formula  space group  case  theory  substitution energy [eV]
Zr2InC MAX phase  -  Ga incorporated on the In sublattice (Ga_In), sublattice concentration 1/8  DFT-PBEsol  0.05
YAl3N4  C2/m, #12  Ti incorporated on the Al sublattice (Ti_Al) (6-fold site), sublattice concentration 1/12  PET-OMat-S (machine-learned potential)  -0.76